DFT results

Ni3Au2PdCo (Imm2); HSE06; highest spin magnetic moment among all atomic sites: 2.324 μ_B
HCuOF (P2_1/c); r2SCAN; highest spin magnetic moment among all atomic sites: 0.720 μ_B
MnMgSTe (Pmc2_1); r2SCAN; highest spin magnetic moment among all atomic sites: 4.436 μ_B
MnCaCs2F6 (Fm-3m); vdW-DF2; highest spin magnetic moment among all atomic sites: 4.552 μ_B